First-principles data

When undoped Bi2S3 (phase not stated) is measured, the band gap is 1.3 eV (direct, approximate). With HSE06, we obtain for a neutral S vacancy (2-fold site) in Bi2S3 (P-1) (30-atom cell) (remark: doubtful) a calculated widest gap near the Fermi level of 0.686 eV.
With HSE06, we obtain for Mn₂Cr₃AlSe₈ (R3̄m) a calculated widest gap near the Fermi level of 1.166 eV, a calculated gap between filled and empty levels of 1.166 eV and a largest spin moment on one atom of 4.508 μB.
Calculations on Hf substituting for Bi (3-fold site) in CaBi2TiO6 (R3) (1 in 6) with r²SCAN yield a calculated widest gap near the Fermi level of 1.837 eV and a calculated gap between filled and empty levels of 1.120 eV.
Calculations on Zn incorporated on the Al sublattice (Zn_Al) in Sc₂GaAlN₄ (P2/m) (on 1 of 4 sublattice sites) with LDA yield a calculated widest gap near the Fermi level of 1.172 eV and a calculated gap between filled and empty levels of 0.000 eV.